Simulation summary

crystal, system, method, remark, result
InP (F-43m) with Hg on 3.12% of the In sites (6.1×10²⁰ cm⁻³), "periodic array of neutral dopants, at the undoped r2SCAN+rVV10 lattice, no spin-orbit coupling", TASK on r2SCAN geometries, the same calculation in HSE06 missed its lab check, "calculated band gap change of the undoped host at the same hole concentration in a jellium background 0.015 eV; increase in the optical gap ΔEg,opt (undoped host, equal hole density in jellium) 0.343 eV; hole effective mass from the plasma frequency (undoped host in jellium, same p) 0.500 mₑ; bare plasma frequency ωp of the pristine host at equal hole density in a uniform neutralising background 1.30 eV"
"7.6×10²⁰ cm⁻³ Se-doped SiC (polytype 3C, F-43m, C-site dopant fraction 1.56%)", "periodic array of neutral dopants, at the undoped r2SCAN lattice, no spin-orbit coupling", r2SCAN, the same calculation in HSE06 missed its lab check, calculated bandgap shift of the undoped host with the same number of added electrons and a uniform compensating background -0.013 eV; optical mass of the pristine host at the same free-electron density with compensating jellium 0.371 mₑ; bare plasma energy of the jellium-doped host at the same electron density 2.37 eV
SnO₂ (space group P42/mnm) with 2.08% of the Sn atoms replaced by As (5.7×10²⁰ cm⁻³), "periodic array of neutral dopants, at the undoped r2SCAN lattice, no spin-orbit coupling", r2SCAN, the same calculation in HSE06 missed its lab check, calculated bandgap shift of the undoped host with the same number of added electrons and a uniform compensating background -0.003 eV; blue shift of the absorption edge of the undoped host at the same electron concentration in jellium 1.026 eV; optical mass of the pristine host at the same free-electron density with compensating jellium 0.344 mₑ; bare plasma energy of the jellium-doped host at the same electron density 1.52 eV
InGaZnO₄ (R3m) with [Ge_Ga] = 4.9×10²⁰ cm⁻³ (4% of all Ga sites), "crystal with Ga and Zn in separate layers, periodic array of neutral dopants, at the undoped r2SCAN lattice, no spin-orbit coupling", LAK on r2SCAN geometries, the same calculation in HSE06 missed its lab check, calculated bandgap shift of the undoped host with the same number of added electrons and a uniform compensating background 0.006 eV; blue shift of the absorption edge of the undoped host at the same electron concentration in jellium 0.773 eV; optical mass of the pristine host at the same free-electron density with compensating jellium 0.359 mₑ; bare plasma energy of the jellium-doped host at the same electron density 1.37 eV
"InN:O (P63mc, [O] = 2.0×10²¹ cm⁻³, 6.25% of N sites)", "periodic array of neutral dopants, at the undoped r2SCAN lattice, no spin-orbit coupling", LAK on r2SCAN geometries, the same calculation in HSE06 missed its lab check, calculated bandgap shift of the undoped host with the same number of added electrons and a uniform compensating background -0.041 eV; blue shift of the absorption edge of the undoped host at the same electron concentration in jellium 2.250 eV; optical mass of the pristine host at the same free-electron density with compensating jellium 0.556 mₑ; bare plasma energy of the jellium-doped host at the same electron density 2.23 eV
R3m InGaZnO₄ with 11.1% of the Zn atoms replaced by Sb (1.4×10²¹ cm⁻³), "crystal with Ga and Zn in separate layers, periodic array of neutral dopants, at the undoped r2SCAN lattice, site symmetry m, no spin-orbit coupling", LAK on r2SCAN geometries, "the same calculation in HSE06 missed its lab check; another form is close in energy, and other methods may prefer it", calculated bandgap shift of the undoped host with the same number of added electrons and a uniform compensating background 0.017 eV; blue shift of the absorption edge of the undoped host at the same electron concentration in jellium 1.343 eV; optical mass of the pristine host at the same free-electron density with compensating jellium 0.465 mₑ; bare plasma energy of the jellium-doped host at the same electron density 2.01 eV
bulk AlAs (F-43m) in which 1.56% of the aluminum sites are occupied by silicon (impurity density 3.4×10²⁰ cm⁻³), "periodic array of neutral dopants, at the undoped r2SCAN lattice, no spin-orbit coupling", LAK on r2SCAN geometries, the same calculation in HSE06 missed its lab check, calculated bandgap shift of the undoped host with the same number of added electrons and a uniform compensating background 0.000 eV; optical mass of the pristine host at the same free-electron density with compensating jellium 0.404 mₑ; bare plasma energy of the jellium-doped host at the same electron density 1.08 eV
ZnSe (F-43m) with Li on 1.56% of the Zn sites (3.4×10²⁰ cm⁻³), "periodic array of neutral dopants, at the undoped r2SCAN lattice, no spin-orbit coupling", r2SCAN, the same calculation in HSE06 missed its lab check, "calculated band gap change of the undoped host at the same hole concentration in a jellium background 0.009 eV; increase in the optical gap ΔEg,opt (undoped host, equal hole density in jellium) 0.195 eV; hole effective mass from the plasma frequency (undoped host in jellium, same p) 0.682 mₑ; bare plasma frequency ωp of the pristine host at equal hole density in a uniform neutralising background 0.833 eV"
anatase TiO2 (I41/amd) with Ta on 6.25% of the Ti sites (1.8×10²¹ cm⁻³), "periodic array of neutral dopants, at the undoped r2SCAN lattice, no spin-orbit coupling", HSE06 on r2SCAN geometries, this method missed its lab check, calculated bandgap shift of the undoped host with the same number of added electrons and a uniform compensating background -0.060 eV; optical mass of the pristine host at the same free-electron density with compensating jellium 0.952 mₑ; bare plasma energy of the jellium-doped host at the same electron density 1.63 eV
α-Ga₂O₃ (R-3c) with a 3.12% Ta fraction on the Ga sublattice (1.3×10²¹ cm⁻³), "periodic array of neutral dopants, at the undoped r2SCAN lattice, site symmetry 1, no spin-orbit coupling", LAK on r2SCAN geometries, "the same calculation in HSE06 missed its lab check; another form is close in energy, and other methods may prefer it", calculated bandgap shift of the undoped host with the same number of added electrons and a uniform compensating background -0.014 eV; optical mass of the pristine host at the same free-electron density with compensating jellium 0.438 mₑ; bare plasma energy of the jellium-doped host at the same electron density 2.02 eV
InAlP2 (P-4m2) with Be on 12.5% of the Al sites (1.4×10²¹ cm⁻³), "ordered alloy, periodic array of neutral dopants, at the undoped r2SCAN lattice, no spin-orbit coupling", HSE06 on r2SCAN geometries, this method missed its lab check, "calculated band gap change of the undoped host at the same hole concentration in a jellium background 0.011 eV; hole effective mass from the plasma frequency (undoped host in jellium, same p) 0.664 mₑ; bare plasma frequency ωp of the pristine host at equal hole density in a uniform neutralising background 1.68 eV"
InN (P63mc) with Ge on 2.78% of the In sites (8.9×10²⁰ cm⁻³), "periodic array of neutral dopants, at the undoped r2SCAN lattice, no spin-orbit coupling", HSE06 on r2SCAN geometries, this method missed its lab check, calculated bandgap shift of the undoped host with the same number of added electrons and a uniform compensating background -0.088 eV; blue shift of the absorption edge of the undoped host at the same electron concentration in jellium 1.678 eV; optical mass of the pristine host at the same free-electron density with compensating jellium 0.381 mₑ; bare plasma energy of the jellium-doped host at the same electron density 1.80 eV
bulk InSb (F-43m) in which 1.56% of the antimony sites are occupied by carbon (impurity density 2.3×10²⁰ cm⁻³), "periodic array of neutral dopants, at the undoped r2SCAN+rVV10 lattice, no spin-orbit coupling", r2SCAN, the same calculation in HSE06 missed its lab check, "calculated band gap change of the undoped host at the same hole concentration in a jellium background 0.002 eV; increase in the optical gap ΔEg,opt (undoped host, equal hole density in jellium) 0.259 eV; hole effective mass from the plasma frequency (undoped host in jellium, same p) 0.365 mₑ; bare plasma frequency ωp of the pristine host at equal hole density in a uniform neutralising background 0.922 eV"
"As-substituted γ-InSe (R3m, 3.12% As on the Se site, 5.3×10²⁰ cm⁻³)", "bulk layered crystal, periodic array of neutral dopants, site beside 3 In (in its layer's lower half, along z), at the undoped r2SCAN+rVV10 lattice, site symmetry 3m, no spin-orbit coupling", TASK on r2SCAN+rVV10 geometries, "the same calculation in HSE06 missed its lab check; another form is close in energy, and other methods may prefer it", "calculated band gap change of the undoped host at the same hole concentration in a jellium background 0.018 eV; increase in the optical gap ΔEg,opt (undoped host, equal hole density in jellium) 0.624 eV; hole effective mass from the plasma frequency (undoped host in jellium, same p) 0.581 mₑ; bare plasma frequency ωp of the pristine host at equal hole density in a uniform neutralising background 1.12 eV"
"ZnO:As (P63mc, [As] = 1.2×10²¹ cm⁻³, 2.78% of Zn sites)", "periodic array of neutral dopants, at the undoped r2SCAN lattice, site symmetry m, no spin-orbit coupling", LAK on r2SCAN geometries, "the same calculation in HSE06 missed its lab check; another form is close in energy, and other methods may prefer it", calculated bandgap shift of the undoped host with the same number of added electrons and a uniform compensating background -0.009 eV; blue shift of the absorption edge of the undoped host at the same electron concentration in jellium 1.313 eV; optical mass of the pristine host at the same free-electron density with compensating jellium 0.469 mₑ; bare plasma energy of the jellium-doped host at the same electron density 1.86 eV
"Si-doped GaP (F-43m, 6.25% of P sites substituted, 1.5×10²¹ cm⁻³)", "periodic array of neutral dopants, at the undoped r2SCAN lattice, no spin-orbit coupling", LAK on r2SCAN geometries, the same calculation in HSE06 missed its lab check, "calculated band gap change of the undoped host at the same hole concentration in a jellium background 0.042 eV; hole effective mass from the plasma frequency (undoped host in jellium, same p) 0.514 mₑ; bare plasma frequency ωp of the pristine host at equal hole density in a uniform neutralising background 2.03 eV"
P-4m2 phase of Si₃Ge with tellurium substituted for 3.12% of its germanium atoms (3.8×10²⁰ dopants per cm³), "ordered alloy, periodic array of neutral dopants, at the undoped r2SCAN lattice, no spin-orbit coupling", TASK on r2SCAN geometries, the same calculation in HSE06 missed its lab check, calculated bandgap shift of the undoped host with the same number of added electrons and a uniform compensating background -0.025 eV
"Ta-substituted anatase TiO₂ (I41/amd) ([Ta] = 9.1×10²⁰ cm⁻³, 3.12% of Ti sites)", "periodic array of neutral dopants, at the undoped r2SCAN lattice, no spin-orbit coupling", TASK on r2SCAN geometries, the same calculation in HSE06 missed its lab check, calculated bandgap shift of the undoped host with the same number of added electrons and a uniform compensating background 0.050 eV; optical mass of the pristine host at the same free-electron density with compensating jellium 0.910 mₑ; bare plasma energy of the jellium-doped host at the same electron density 1.18 eV
"N-doped HfS₂ (P3̅m1), 2.08% N_S, 6.2×10²⁰ cm⁻³", "bulk layered crystal, periodic array of neutral dopants, at the undoped r2SCAN+rVV10 lattice, no spin-orbit coupling", r2SCAN on r2SCAN+rVV10 geometries, the same calculation in HSE06 missed its lab check, "calculated band gap change of the undoped host at the same hole concentration in a jellium background 0.023 eV; hole effective mass from the plasma frequency (undoped host in jellium, same p) 0.851 mₑ; bare plasma frequency ωp of the pristine host at equal hole density in a uniform neutralising background 1.00 eV"
GaSb (F-43m) with Mg on 6.25% of the Ga sites (1.1×10²¹ cm⁻³), "periodic array of neutral dopants, at the undoped r2SCAN+rVV10 lattice, no spin-orbit coupling", TASK on r2SCAN geometries, the same calculation in HSE06 missed its lab check, "calculated band gap change of the undoped host at the same hole concentration in a jellium background 0.002 eV; increase in the optical gap ΔEg,opt (undoped host, equal hole density in jellium) 0.732 eV; hole effective mass from the plasma frequency (undoped host in jellium, same p) 0.336 mₑ; bare plasma frequency ωp of the pristine host at equal hole density in a uniform neutralising background 2.12 eV"
bulk GaAs (F-43m) in which 3.12% of the gallium sites are occupied by calcium (impurity density 6.9×10²⁰ cm⁻³), "periodic array of neutral dopants, at the undoped r2SCAN lattice, no spin-orbit coupling", TASK on r2SCAN geometries, the same calculation in HSE06 missed its lab check, "calculated band gap change of the undoped host at the same hole concentration in a jellium background 0.009 eV; increase in the optical gap ΔEg,opt (undoped host, equal hole density in jellium) 0.429 eV; hole effective mass from the plasma frequency (undoped host in jellium, same p) 0.402 mₑ; bare plasma frequency ωp of the pristine host at equal hole density in a uniform neutralising background 1.54 eV"
"c-SrTiO₃:Cl (Pm-3m) with Cl_O on 2.08% of O sites, 1.0×10²¹ cm⁻³", "periodic array of neutral dopants, at the undoped r2SCAN lattice, no spin-orbit coupling", LAK on r2SCAN geometries, the same calculation in HSE06 missed its lab check; forms that distort the whole host were lower, calculated bandgap shift of the undoped host with the same number of added electrons and a uniform compensating background 0.090 eV; optical mass of the pristine host at the same free-electron density with compensating jellium 0.772 mₑ; bare plasma energy of the jellium-doped host at the same electron density 1.37 eV
GaAlAs2 (P-4m2) with Si on 6.25% of the As sites (1.4×10²¹ cm⁻³), "ordered alloy, periodic array of neutral dopants, at the undoped r2SCAN lattice, no spin-orbit coupling", LAK on r2SCAN geometries, the same calculation in HSE06 missed its lab check, "calculated band gap change of the undoped host at the same hole concentration in a jellium background 0.018 eV; increase in the optical gap ΔEg,opt (undoped host, equal hole density in jellium) 0.340 eV; hole effective mass from the plasma frequency (undoped host in jellium, same p) 0.529 mₑ; bare plasma frequency ωp of the pristine host at equal hole density in a uniform neutralising background 1.89 eV"
"ZnO:P (P63mc, [P] = 2.6×10²¹ cm⁻³, 6.25% of Zn sites)", "periodic array of neutral dopants, at the undoped r2SCAN lattice, site symmetry m, no spin-orbit coupling", TASK on r2SCAN geometries, the same calculation in HSE06 missed its lab check, calculated bandgap shift of the undoped host with the same number of added electrons and a uniform compensating background -0.145 eV; blue shift of the absorption edge of the undoped host at the same electron concentration in jellium 1.833 eV; optical mass of the pristine host at the same free-electron density with compensating jellium 0.556 mₑ; bare plasma energy of the jellium-doped host at the same electron density 2.56 eV
"GaN:Hf (P63mc, [Hf] = 2.7×10²¹ cm⁻³, 6.25% of Ga sites)", "periodic array of neutral dopants, at the undoped r2SCAN lattice, no spin-orbit coupling", r2SCAN, the same calculation in HSE06 missed its lab check, calculated bandgap shift of the undoped host with the same number of added electrons and a uniform compensating background -0.053 eV; blue shift of the absorption edge of the undoped host at the same electron concentration in jellium 2.169 eV; optical mass of the pristine host at the same free-electron density with compensating jellium 0.637 mₑ; bare plasma energy of the jellium-doped host at the same electron density 2.44 eV
CdTe (F-43m) with Al on 1.56% of the Cd sites (2.3×10²⁰ cm⁻³), "periodic array of neutral dopants, at the undoped r2SCAN+rVV10 lattice, no spin-orbit coupling", TASK on r2SCAN geometries, the same calculation in HSE06 missed its lab check, calculated bandgap shift of the undoped host with the same number of added electrons and a uniform compensating background -0.016 eV; blue shift of the absorption edge of the undoped host at the same electron concentration in jellium 0.718 eV; optical mass of the pristine host at the same free-electron density with compensating jellium 0.296 mₑ; bare plasma energy of the jellium-doped host at the same electron density 1.02 eV
W_Ti-doped cubic SrTiO₃ (Pm-3m) at 3.7% Ti-site occupancy (6.2×10^20 cm^-3), "periodic array of neutral dopants, at the undoped r2SCAN lattice, no spin-orbit coupling", LAK on r2SCAN geometries, the same calculation in HSE06 missed its lab check, calculated bandgap shift of the undoped host with the same number of added electrons and a uniform compensating background 0.106 eV; optical mass of the pristine host at the same free-electron density with compensating jellium 0.777 mₑ; bare plasma energy of the jellium-doped host at the same electron density 1.49 eV
"rutile GeO₂:Sb (P42/mnm) with Sb_Ge on 6.25% of Ge sites, 2.2×10²¹ cm⁻³", "periodic array of neutral dopants, at the undoped r2SCAN lattice, no spin-orbit coupling", HSE06 on r2SCAN geometries, this method missed its lab check, calculated bandgap shift of the undoped host with the same number of added electrons and a uniform compensating background -0.178 eV; blue shift of the absorption edge of the undoped host at the same electron concentration in jellium 1.782 eV; optical mass of the pristine host at the same free-electron density with compensating jellium 0.510 mₑ; bare plasma energy of the jellium-doped host at the same electron density 2.46 eV
bulk AlP (F-43m) in which 1.56% of the aluminum sites are occupied by beryllium (impurity density 3.8×10²⁰ cm⁻³), "periodic array of neutral dopants, at the undoped r2SCAN lattice, no spin-orbit coupling", HSE06 on r2SCAN geometries, this method missed its lab check, "calculated band gap change of the undoped host at the same hole concentration in a jellium background 0.001 eV; hole effective mass from the plasma frequency (undoped host in jellium, same p) 0.600 mₑ; bare plasma frequency ωp of the pristine host at equal hole density in a uniform neutralising background 0.935 eV"
Al-doped diamond (Fd-3m) with [Al] = 5.5×10²¹ cm⁻³ (3.12 at.% on C sites), "periodic array of neutral dopants, at the undoped r2SCAN lattice, no spin-orbit coupling", TASK on r2SCAN geometries, the same calculation in HSE06 missed its lab check, "calculated band gap change of the undoped host at the same hole concentration in a jellium background 0.052 eV; hole effective mass from the plasma frequency (undoped host in jellium, same p) 0.500 mₑ; bare plasma frequency ωp of the pristine host at equal hole density in a uniform neutralising background 3.91 eV"
bulk AlSb (F-43m) in which 1.56% of the aluminum sites are occupied by zinc (impurity density 2.7×10²⁰ cm⁻³), "periodic array of neutral dopants, at the undoped r2SCAN+rVV10 lattice, no spin-orbit coupling", LAK on r2SCAN geometries, the same calculation in HSE06 missed its lab check, "calculated band gap change of the undoped host at the same hole concentration in a jellium background 0.007 eV; hole effective mass from the plasma frequency (undoped host in jellium, same p) 0.406 mₑ; bare plasma frequency ωp of the pristine host at equal hole density in a uniform neutralising background 0.954 eV"
"GaN:Cl (P63mc, [Cl] = 1.2×10²¹ cm⁻³, 2.78% of N sites)", "periodic array of neutral dopants, at the undoped r2SCAN lattice, no spin-orbit coupling", LAK on r2SCAN geometries, the same calculation in HSE06 missed its lab check, calculated bandgap shift of the undoped host with the same number of added electrons and a uniform compensating background -0.045 eV; blue shift of the absorption edge of the undoped host at the same electron concentration in jellium 2.027 eV; optical mass of the pristine host at the same free-electron density with compensating jellium 0.596 mₑ; bare plasma energy of the jellium-doped host at the same electron density 2.38 eV